According to a mean-field microkinetic model on r2SCAN+rVV10//rev-vdW-DF2 (worse than guessing on published processes), two-step thermal ALD of Cu on Cu(111), with a [CuI]3 dose followed by a H$_2$O dose (doses: 10 Pa for 2 s then 100 Pa for 10 s, with 5 s purges) (remark: this model missed its lab check; growth may be false or begin too cold, as the functionals may put it too far downhill; no growth of Cu) has a net growth per cycle of copper at a deposition temperature of 100 °C of 0.00 atoms/nm², a net growth per cycle of copper at a deposition temperature of 200 °C of 0.00 atoms/nm² and a net growth per cycle of copper at a deposition temperature of 300 °C of 0.00 atoms/nm².